Simulation summary

Q: What does r²SCAN give for C_As near the interface of Al2O3 on In0.5Ga0.5As(001) with As termination (in the In0.5Ga0.5As, 3.8 Å away from interface 1 with Al2O3, top (001) face, arsenic termination) (remark: one site in one model; shallow levels aren't counted)?
A: The stable charge across the gap of In0.5Ga0.5As is -1 e.

Task: estimate the r²SCAN result for Ga substituting for As near the pseudomorphic In0.5Ga0.5As/InP(001) interface (at a depth of 1.0 Å in the In0.5Ga0.5As from interface 1, with 1 Ga + 3 In as nearest neighbors) (remark: one site in one model; shallow levels aren't counted).
Answer: stable charge across the gap of In0.5Ga0.5As 0.00 e